monoclinic Cu2BaRb2H6 (C2/m) | r2SCAN | calculated smallest direct band-gap energy E_g,dir: 1.23 eV
orthorhombic Te2SeO7 (Pmn2_1) | HSE06 | calculated smallest direct band-gap energy E_g,dir: 4.71 eV | calculated SOC-corrected band gap: 4.49 eV | calculated minimum vertical band gap in the presence of SOC: 4.62 eV